Within DFT-PBEsol, YAuSi (P6₃mc) is found to have a density of states within about 0.2 eV of the Fermi level of 0.441 states/eV per atom, a Drude plasma energy (mean over directions) of 2.746 eV, a Drude plasma energy (in the basal plane) of 2.875 eV, a Drude plasma energy (along c) of 2.469 eV, a resistivity times mean free path, ρλ (mean over directions) of 30.15 10⁻¹⁶ Ω m² and a resistivity times mean free path, ρλ (in the basal plane) of 35.93 10⁻¹⁶ Ω m². TaNi₃ (Pm-3n) was studied in HISS, where its density of states within about 0.2 eV of the Fermi level equals 0.518 states/eV per atom. Within optB88-vdW, Pt₃SSe₅ (P3m1) is found to have a density of states within about 0.2 eV of the Fermi level of 0.256 states/eV per atom. CuAl2-type AgIn₂ ((001)-plane biaxial strain: -3%) was studied in LAK, where its density of states within about 0.2 eV of the Fermi level equals 0.359 states/eV per atom. AgIn₅ (P4/mmm) was studied in MS2, where its density of states within about 0.2 eV of the Fermi level equals 0.450 states/eV per atom. BaRh₂Mg₃ (P6/mmm) was studied in DFT-PBEsol, where its density of states within about 0.2 eV of the Fermi level equals 0.493 states/eV per atom, its shear modulus (Hill average) equals 25.65 GPa, its Young's modulus (Hill average) equals 67.63 GPa, its elastic constant C11 equals 80.31 GPa, its elastic constant C12 equals 43.78 GPa and its elastic constant C13 equals 54.08 GPa. ZrSi₇ (Fm-3m) was studied in GAM (remark: doubtful), where its density of states within about 0.2 eV of the Fermi level equals 0.316 states/eV per atom. Within HSEsol, SrYAg₂ (P4/mmm) (lattice fixed to that of SrCaAg₂) (remark: doubtful: the average over energy may be far from the value at the Fermi level itself, and can even change the other way) is found to have a density of states within about 0.2 eV of the Fermi level of 0.688 states/eV per atom. Within hybrid DFT (HSE06), Si₃Te₄ (R-3m) (remark: doubtful) is found to have a density of states within about 0.2 eV of the Fermi level of 0.491 states/eV per atom. Zr₄SnPN₂ (P-6m2) was studied in HISS, where its density of states within about 0.2 eV of the Fermi level equals 0.252 states/eV per atom. Within DFT (LDA), MoRuIrO6 (P3m1) (-0.5% biaxial strain in the (0001) plane) is found to have a density of states within about 0.2 eV of the Fermi level of 0.343 states/eV per atom, a spin polarisation near the Fermi level of -18.66 % and a largest spin moment on one atom of 1.479 μB. Within TASK, BaPdO₃ (Pm-3m) is found to have a density of states within about 0.2 eV of the Fermi level of 0.994 states/eV per atom. Within hybrid DFT (HSE06), InSn (C2/m) (remark: doubtful: differences from other cells or methods may come from unequal k-meshes, smearings or other settings) is found to have a density of states within about 0.2 eV of the Fermi level of 0.461 states/eV per atom and a mean Fermi velocity of 12.70 10⁵ m/s. Within DFT-PBEsol, La₂PdSi₃ (Pmm2) ((001)-plane biaxial strain: +1%) is found to have a density of states within about 0.2 eV of the Fermi level of 0.428 states/eV per atom, an energy relative to the unstrained cell of 2.134 meV/atom and a mean in-plane stress, positive in tension of 1.615 GPa. Within DFT (r2SCAN), V₈Rh (I4/mmm) (+1.2% uniaxial deformation along [001]) is found to have a density of states within about 0.2 eV of the Fermi level of 1.096 states/eV per atom, an energy relative to the unstrained cell of 0.876 meV/atom and a uniaxial stress, positive in tension of 2.469 GPa. Zr₃AlC (Pm-3m) (lattice fixed to that of Ti₃AlC) was studied in HSEsol, where its density of states within about 0.2 eV of the Fermi level equals 0.237 states/eV per atom. Within DFT (r2SCAN), Y₂Sc₂Sn₂N (I4/mmm) is found to have a density of states within about 0.2 eV of the Fermi level of 0.894 states/eV per atom. Ti₄Ru₃In (P4/mmm) was studied in DFT-PBEsol, where its density of states within about 0.2 eV of the Fermi level equals 0.491 states/eV per atom, its shear modulus (Hill average) equals 83.13 GPa, its Young's modulus (Hill average) equals 218.3 GPa, its elastic constant C11 equals 307.1 GPa, its elastic constant C12 equals 143.7 GPa and its elastic constant C13 equals 145.1 GPa. Within hybrid DFT (HSE06), Ti₃Sn (Pmmn) is found to have a density of states within about 0.2 eV of the Fermi level of 0.783 states/eV per atom. Within WC, Gd3GaO (Pm-3m) (remark: not the ground state) is found to have a density of states within about 0.2 eV of the Fermi level of 1.027 states/eV per atom, a spin polarisation near the Fermi level of -51.02 % and a largest spin moment on one atom of 6.919 μB. TiTaCoAl₅ (P4/mmm) was studied in AM05 (remark: not the ground state), where its density of states within about 0.2 eV of the Fermi level equals 0.837 states/eV per atom, its spin polarisation near the Fermi level equals -9.38 % and its largest spin moment on one atom equals 1.205 μB. Within OFR2, HfMnPtRh (F-43m) is found to have a density of states within about 0.2 eV of the Fermi level of 0.731 states/eV per atom, a mean Fermi velocity of 4.791 10⁵ m/s, a spin polarisation near the Fermi level of -14.37 % and a largest spin moment on one atom of 3.962 μB. NbCoGa₂ (P4/mmm) (lattice fixed to that of VCoGa₂) was studied in hybrid DFT (HSE06), where its density of states within about 0.2 eV of the Fermi level equals 0.244 states/eV per atom, its spin polarisation near the Fermi level equals -16.88 % and its largest spin moment on one atom equals 1.132 μB. CoAuP (P4/nmm) was studied in DFT-PBEsol, where its density of states within about 0.2 eV of the Fermi level equals 0.987 states/eV per atom. ordered HfGa₀.₅Al₁.₅ (R-3m) was studied in DFT (r2SCAN), where its density of states within about 0.2 eV of the Fermi level equals 0.301 states/eV per atom, its Drude plasma energy (mean over directions) equals 2.228 eV, its Drude plasma energy (in the basal plane) equals 2.169 eV, its Drude plasma energy (along c) equals 2.341 eV, its resistivity times mean free path, ρλ (mean over directions) equals 41.45 10⁻¹⁶ Ω m² and its resistivity times mean free path, ρλ (in the basal plane) equals 41.36 10⁻¹⁶ Ω m². LaNi2Si (R-3m) was studied in WC (remark: doubtful: the average over energy may be far from the value at the Fermi level itself, and can even change the other way), where its density of states within about 0.2 eV of the Fermi level equals 0.720 states/eV per atom. Within DFT-PBEsol, TiTa₂Nb₃ (P4/mmm) (-3% uniaxial deformation along [110]) is found to have a density of states within about 0.2 eV of the Fermi level of 1.615 states/eV per atom, an energy relative to the unstrained cell of 4.930 meV/atom and a uniaxial stress, positive in tension of -2.942 GPa. MoPt₂ (Immm) ((100)-plane biaxial strain: -1.6%) was studied in HISS, where its density of states within about 0.2 eV of the Fermi level equals 0.443 states/eV per atom, its mean Fermi velocity equals 6.955 10⁵ m/s, its energy relative to the unstrained cell equals 15.17 meV/atom and its mean in-plane stress, positive in tension equals -10.41 GPa. Within SCAN+rVV10, CaLa₂AlO (P4/mmm) is found to have a density of states within about 0.2 eV of the Fermi level of 0.471 states/eV per atom. CaIr₂O₆ (P-31m) (lattice fixed to that of BaIr₂O₆) was studied in DFT-PBEsol, where its density of states within about 0.2 eV of the Fermi level equals 0.706 states/eV per atom, its spin polarisation near the Fermi level equals 59.86 % and its largest spin moment on one atom equals 0.562 μB. Within hybrid DFT (HSE06), Zn₃Ga₂ (P-3m1) is found to have a density of states within about 0.2 eV of the Fermi level of 0.245 states/eV per atom. Within hybrid DFT (HSE06), BaAg₅ (P6/mmm) is found to have a density of states within about 0.2 eV of the Fermi level of 0.456 states/eV per atom.